* ZnInGaO4 (R3m), interstitial Cr: hybrid DFT (HSE06) (remark: a lower state may be missing; less sure for a partly filled d or f shell; an unsure finite-size correction; the carriers may be the host's own; a charge may not be stable; the host's gap may be too narrow; the guest may have taken a host atom's site; this method missed its lab check) transition level ε(+6/+4) measured from the VBM 0.30 eV, transition level ε(+6/+4) measured down from the CBM 2.73 eV
* amorphous SiO2 with 4.1 Si-CH3 per nm², C atom (in a molecule with no bond to the surface; bonded to 3 H and C; one of 4 alike) of intact adsorbed Hf(NEtMe)4, coverage 0.69 per nm²: HSE06 ΔSCF on r²SCAN+rVV10 geometries (remark: not checked against measurements; one small patch, and a learned potential made the glass) C 1s BE shift referenced to C attached to 3 H and one C in TEMAHf vapor -0.80 eV